According to DFT-PBEsol, the band of the rock of CH3 bonded to Si (the highest in wavenumber of 3 such; 3 modes per cell) at the reacting site after the step Hf-O-H* + SiMe3(NMe2) → Hf-O-SiMe3* + HNMe2 (earlier: HfCl4 binds at O-H and loses Cl as HCl, then H2O replaces the grafted group's Cl with OH, releasing HCl (three times)) on α-cristobalite SiO2(101) with 4.9 single silanols per nm² (1.6 nm² cell) (remark: not checked against measurements; another conformer than in r2SCAN+rVV10; a dipole slope is far from the other methods'; the product may have lower forms) has an infrared intensity (per cell, field normal to the surface) of 91 km/mol.
At the optB88-vdW on rev-vdW-DF2 geometries level, an ordered monolayer of the amine C18H39N (R-NH2 → RNH2*, R = octadecyl) on bare RuO2(110) (5.1 molecules per nm², 2 per cell) (remark: not checked against measurements; r2SCAN+rVV10's magnetism here may be an artefact; without spin, though the layer may be magnetic) shows a reaction energy per molecule (from the uncoated surface and the gas, negative if favourable) of -3.42 eV.
At the TASK on r2SCAN geometries level, GaP (F-43m) with Mg on 1.56% of the Ga sites (3.9×10²⁰ cm⁻³) (periodic array of neutral dopants, at the undoped r2SCAN lattice, no spin-orbit coupling) (remark: not checked against measurements) shows a dopant scattering potential for holes (rms matrix element times cell volume, between states 0.50 Å⁻¹ apart and 0.20 eV from the band edge) of 31 eV Å³.
At the HSE06 ΔSCF on r2SCAN geometries level, an O atom (of a hydroxyl; neighbours Zn at 1.91 Å (which has 4 O), In at 2.29 Å (6 O); H at 0.974 Å; 0.97 Å from the defect) at an O vacancy holding two H (charge +2; as one H on metal and a hydroxyl; the missing O was bonded to 4 In; nearest metals In at 2.1 Å, In at 2.3 Å, In at 2.3 Å, In at 2.7 Å and Zn at 3.7 Å) in amorphous indium zinc oxide with an atomic In:Zn ratio of 2:1 (remark: a learned potential made the glass; without the cell's charged background, about 0.2 eV higher per unit of positive charge) shows a core-level O 1s binding-energy shift (relative to its element's mean in the defect-free film) of 1.30 eV.